AlGa2V8 (C2/m) / r2SCAN / N_3d(EF) of V in states/(eV·V atom): 0.66 / N_4s(EF) of Ga in states/(eV·Ga atom): 0.007 / N_4p(EF) of Ga in states/(eV·Ga atom): 0.078 / N_3p(EF) of Al in states/(eV·Al atom): 0.083